Calculated properties

tantalum at a Σ3 (112)[1-10] symmetrical tilt grain boundary in face-centered cubic iridium, dopant on Ir site, 2.76 dopant atoms/nm² by r2SCAN (remark: the solute's site lies off the boundary plane) => d<sub>min</sub>(Ta-Ir) 2.69 Å, tantalum solute charge by Bader partitioning 1.77 e, expansion normal to the boundary relative to the clean boundary 0.03 Å